| Formula | Space group | Case | Functional | Remark | Result | measured |
|---|---|---|---|---|---|---|
| InGaS₃ | R3c, rhombohedral | (0001)-plane biaxial strain: -3% | DFT (r2SCAN) | - | lattice strain Δd/d0 of the (0001) planes 2.234 % | - |
| cubic LaAlO3 | Pm-3m | -0.8% biaxial strain in the (001) plane | DFT-PBEsol | doubtful | harmonic mean of the directional hole effective masses 0.882 m_e | - |
| PdPtF₆ | R-3, rhombohedral | - | DFT-PBE | - | D_calc 5.986 g cm⁻³; average nearest-neighbor distance 2.011 Å; a-axis length 5.264 Å; unit-cell edge length c 14.41 Å; avg. NN distance at the Pd site (6 neighbors) 2.134 Å | a = 5.04, c = 14.18 Å (LiSbF6 type) |
| zirconia (ZrO₂) | P4₂/nmc, tetragonal | (001)-plane biaxial strain: +3%, cell clamped out of plane | rigid-ion Morse (force field) | doubtful | elastic strain energy 44.92 meV per atom; average in-plane normal stress (+ tensile, − compressive) 20.27 GPa | - |